## cubic Pd7Se6 (Pm-3m)
DFT (r2SCAN) results
shear elastic modulus: 37 GPa
Young's modulus E: 100 GPa

## hexagonal Ag2K13P5 (P63/mmc)
r2SCAN+rVV10 results
net magnetization: 0.00 μ_B/atom

## tetragonal BiPd4Pt4S (I4/mmm)
DFT (r2SCAN) results
incompressibility: 79 GPa

## tetragonal Pt10Sc9 (P4/m)
DFT (r2SCAN) results
formation energy: -1.22 eV/atom

## tetragonal CeGeMn (P4/nmm)
DFT-PBEsol results
f → unoccupied band transition energy within Hubbard-I: 1.4 eV

## rhombohedral HO2Sc (R-3m)
vdW-DF-cx results
density: 3.37 g/cc
E_hull (compound itself excluded from the hull): 64 meV/atom
observed: HO2Sc (orthorhombic, Cmcm): density = 3020 kg/m³

## Mg27Cd8SiTe36 (P-4m2), (112) surface
DFT (r2SCAN) results
remark: perhaps lowered by a distortion
γ_surf: 0.43 J/m^2

## cubic Cd4Se15Zn12 (I-43m)
DFT (r2SCAN) results
formation energy: -0.78 eV/atom

## triclinic Cs3Se14Sn4Y15 (P-1)
DFT (r2SCAN) results
net magnetization: 0.00 μ_B/atom

## cubic Be4PoTe3 (P-43m)
hybrid DFT (HSE06) results
calculated minimum direct energy gap: 2.20 eV
calculated band gap including spin-orbit coupling: 1.71 eV

## Sc2HfGeSe6 (R-3)
DFT (r2SCAN) results
incompressibility: 43 GPa

## orthorhombic MoS8Ta3 (Ama2)
r2SCAN+rVV10 results
remark: the magnetic order is undecided
maximum on-site magnetic moment: 0.29 Bohr magnetons
net magnetization: 0.00 T
absolute spin polarisation at the Fermi level: 0.00 %
energy of the lowest non-ferromagnetic order relative to the ferromagnetic state: -1 meV per magnetic atom

## tetragonal CsN2Ta(100) (I-42d)
DFT (r2SCAN) results
γ_surf: 1.56 J/m^2

## monoclinic Cs2Te3Ti (C2/m)
r2SCAN+rVV10 results
formation energy: -1.13 eV/atom

## Pd2HgAl (P4/mmm)
DFT (r2SCAN) results
atomic volume: 15.9 A^3/atom

## rhombohedral C3In2N6 (R-3c)
the study of doping limits (r2SCAN, against HSE06's band edges) results
p-type Fermi-level pinning energy above the valence-band maximum: 1.37 eV
n-type doping limit below the CBM: -0.36 eV

## orthorhombic FeGeMg5O8 (Immm)
hybrid DFT (HSE06) results
calculated bandgap energy: 3.10 eV

## monoclinic CaO2 (C2/c)
hybrid DFT (HSE06) results
net magnetization: 0.00 μ_B/atom

## orthorhombic LiO5Sr2Ta (Imma)
HSEsol results
atomic volume: 13.2 A^3/atom

## orthorhombic O4SnW (Pnna)
DFT (r2SCAN) results
density: 7.36 g/cc
E_hull (compound itself excluded from the hull): 2 meV/atom
atomization energy per atom: 5.79 eV/atom

## LiGa2Al3O8 (P4332)
hybrid DFT (HSE06) results
calculated minimum direct energy gap: 5.94 eV
calculated band gap including spin-orbit coupling: 5.91 eV

## monoclinic Bi3N2O10 (P2)
hybrid DFT (HSE06) results
calculated bandgap energy: 1.46 eV

## MgNi7Si4O16 (R-3m)
r2SCAN+U results
atomic volume: 9.3 A^3/atom

## Ac2C2N (C2/m)
r2SCAN+rVV10 results
specific surface energy of the easiest face in its most favourable termination: 0.77 J/m^2
work function of the most stable termination of the lowest-energy surface: 1.92 eV

## Al5Si18C20PN4 (Pm)
DFT (r2SCAN) results
incompressibility: 221 GPa

## trigonal MnO6TeZn (P312)
DFT (r2SCAN) results
net magnetization: 0.00 μ_B/atom

## NdCu2O4 (C2/c), (010) surface
DFT (r2SCAN) results
γ_surf: 1.45 J/m^2

## La2Ni2S (R-3m), (01-15) surface
RPBE results
RPBE adsorption energy of N: -1.04 eV
RPBE adsorption energy of NH2: -0.62 eV
ΔE_N* − ΔE_NH2* from RPBE: -0.42 eV

## tetragonal perovskite O3PbV(100)
r2SCAN+rVV10 results
γ_surf: 1.00 J/m^2

## hexagonal Be3N3Ta (P-6m2)
hybrid DFT (HSE06) results
calculated minimum direct energy gap: 2.57 eV
calculated band gap including spin-orbit coupling: 2.01 eV

## LiCuO2 (P21/m)
r2SCAN+U+rVV10 results
density: 4.39 g/cc

## ZrTaN2 (P63/mmc), (10-10) surface
DFT (r2SCAN) results
γ_surf: 1.97 J/m^2